First-principles data

r2SCAN+rVV10 predicts that Mg8O8S3 (space group P-4) has a density ρ of 3.15 g/cm^3 and an E_coh of 4.93 eV atom⁻¹.
r2SCAN meta-GGA gives AgBS3 (space group Cc, monoclinic) a theoretical bandgap energy of 1.64 eV.
r2SCAN+rVV10 gives As3Be2Mn2Rb (space group P4mm, tetragonal) a theoretical minimum direct band gap of 0.36 eV.
r2SCAN meta-GGA predicts that PbSe2 (space group I4/mcm) has a formation energy per atom of -0.41 eV atom⁻¹.
r2SCAN+rVV10 gives PbAl2Te4 (space group P4/nbm) a formation energy per atom of -0.51 eV atom⁻¹.
r2SCAN+rVV10 predicts that BiS2Ta (space group P-3m1, trigonal) has a cell volume per atom of 22.0 A^3/atom.
r2SCAN+rVV10 predicts that Rb2AgNbS4 (space group Fddd) has a formation energy per atom of -1.19 eV atom⁻¹.
DFT (PBE) gives Os2Ta4W3 (space group C2/m, monoclinic) a formation energy per atom of -0.17 eV atom⁻¹.
r2SCAN meta-GGA gives MnO6Os2 (space group P321, trigonal) a cell volume per atom of 10.8 A^3/atom.
r2SCAN+U gives Ba2La2NiO12Te2 (space group R-3, rhombohedral) a largest local moment of 1.71 μ_B, a magnetisation μ0M of 0.00 T and a FM stabilisation energy against the most favourable competing order of -7 meV per magnetic atom.
optB86b-vdW predicts that Cs3STeTl (space group P-1, triclinic) has a net spin moment of 0.00 μ_B/atom.
r2SCAN+rVV10 predicts that KNi2P2 (space group Cmcm, orthorhombic) has a density ρ of 3.92 g/cm^3, an E_coh of 4.15 eV atom⁻¹ and a DOS(EF) of 0.274 per eV per atom.
HISS predicts that I3IrMo2Te4 (space group P312, trigonal) has a band gap calculated with HISS of 1.53 eV and a theoretical smallest vertical gap relative to the band gap Eg, both from HISS of 0.00 eV.
r2SCAN meta-GGA gives Co2La2P4Pd (space group P-4m2, tetragonal) (remark: the magnetic order is undecided) a net spin moment of 0.00 μ_B/atom.
DFT (PBE) predicts that W2Os5AlB2 (space group P4/mbm) has a net spin moment of 0.00 μ_B/atom.
r2SCAN meta-GGA predicts that Au2N3Ti4 (space group P-3m1, trigonal) has a formation energy per atom of -1.43 eV atom⁻¹.